First-principles data

[GGA-PBEsol] Pb2 S1 Se1 (space group P3m1): formation energy = -0.42 eV per atom
[LAK] Ge2 H6 O2 S1 (space group Cmcm) (remark: doubtful: it includes the strain energy of another functional's geometry): formation energy = -0.21 eV per atom
[LDA] Fe1 Zn5 Zr6 (space group Immm) (remark: doubtful: it includes the strain energy of another functional's geometry): formation energy = -0.28 eV per atom
[HSE06] Fe2 Sb1 Zr1 (space group P6₃/mmc) (remark: not the ground state): formation energy = -0.15 eV per atom
[SCAN+rVV10] Au4Zn2Al (space group I4/mmm) (remark: doubtful: it includes the strain energy of another functional's geometry): formation energy = -0.31 eV per atom
[PET-MAD-S 1.6 (machine-learned potential)] Ag1 Hg2 In1 S4 (space group Cm): formation energy = -0.39 eV per atom
[LDA] C₁₂H₈Br₂CuN₄ (space group P1̄) (remark: doubtful: it includes the strain energy of another functional's geometry): formation energy = -0.01 eV per atom
[rVV10] C₁₁H₁₅AgCl₂N₂O₂ (space group P1) (remark: doubtful: the cell isn't fully relaxed): formation energy = -0.26 eV per atom